compound  symmetry  case  theory  remark  bulk modulus [GPa]
monoclinic KHSe  #11  -  hybrid DFT (HSE06)  doubtful: it relaxed to a cell whose proportions differ from the given one's by over 8%  12
monoclinic In3Ga2AlP6  #6  -  PET-OMat-S (machine-learned potential)  -  67
MoInO2  R-3m  -  PET-MAD-S 1.6 (machine-learned potential)  -  146
tetragonal TiNbBi  #129  -  DFT (PBEsol)  -  132
cubic RbNa2Bi  #225  -  DFT (PBEsol)  -  17
rhombohedral BiSb  #160  -  DFT (PBEsol)  -  42
orthorhombic AlNb2Mo  #71  -  PET-OMat-S (machine-learned potential)  -  161
tetragonal SrBaNb2O6  #123  -  SevenNet-l3i5 (machine-learned potential)  -  168
tetragonal Hf2RuNiBi2  #122  -  hybrid DFT (HSE06)  -  134
rhombohedral In4B3P6Sb  #160  -  DFT (PBEsol)  -  81
FeCoPtNi  P2/m  -  PET-OMat-S (machine-learned potential)  -  193
MnZn2Al6  P-62c  -  SevenNet-l3i5 (machine-learned potential)  -  94
rhombohedral CdH12TeO9  #146  -  MACE-MPA-0 (machine-learned potential)  -  28
tetragonal TaCr7  #139  at 6 GPa  hybrid DFT (HSE06)  -  297
hexagonal YZn2Al  #194  -  PET-MAD-S 1.6 (machine-learned potential)  -  71
orthorhombic Zr5C4O  #71  -  DFT (PBEsol)  -  230